First-principles data

A surface Hf atom (bonded to 5 O, and to Cl of the adsorbate; 1.7 Å below the adsorbate-free surface's top heavy atom) beside reacted SiMe3Cl (split into C3H9Si (on O) and Cl (on Hf)) on bare amorphous HfO2 (coverage 0.84 per nm²) was studied in PBEsol ΔSCF on r²SCAN+rVV10 geometries (remark: its lab check passed, but had no case like this; one small patch, and a learned potential made the glass; other products may be lower; less sure for a transition metal in a compound), where its core-level Hf 4f7/2 binding-energy shift (relative to the substrate's own line) equals 0.22 eV.